DFT results

We ran r²SCAN on an O atom (bonded to 1 Ga and 3 Zn; 2.72 Å from the defect) at an O vacancy (charge 0; the missing O was bonded to 2 In and 1 Ga; nearest metals Ga at 1.5 Å, In at 1.8 Å, Zn at 3.2 Å, In at 3.3 Å and Zn at 3.4 Å) in amorphous InGaZnO_x (In/Ga/Zn molar ratio 5/1/6) (remark: such values missed their lab check; a learned potential made the glass; includes a lasting rearrangement of the glass) and found that its C_Q (e²qQ/h) of ¹⁷O is 4.09 MHz and its ηQ is 0.45.